Computed values

hybrid DFT (HSE06) run on Ti2Sb2TeSe (space group Imm2) (remark: doubtful: it includes the strain energy of another functional's geometry) finished: ΔEf = -0.7 eV atom⁻¹
DFT (LDA) run on Cu3 Nb2 (space group P4/nmm) finished: N(E) within ~0.2 eV of EF = 0.817 states/eV per atom
PET-OMat-S (machine-learned potential) run on Co1 Zn2 (space group C2/m) finished: bulk modulus B = 111 GPa
hybrid DFT (HSE06) run on Co3 Ta4 (space group P6/mmm) (remark: doubtful: it includes the strain energy of another functional's geometry) finished: ΔEf = 0.1 eV atom⁻¹